Simulation summary

Crystal & Symmetry & Theory & Remark & Heat of formation [eV/atom] \\
\hline
YCuP & P-6m2 & RPA@r2SCAN & doubtful: it includes the strain energy of another functional's geometry & -1.10 \\
SrTiV2O8 & P-3m1 & PBEsol & - & -2.77 \\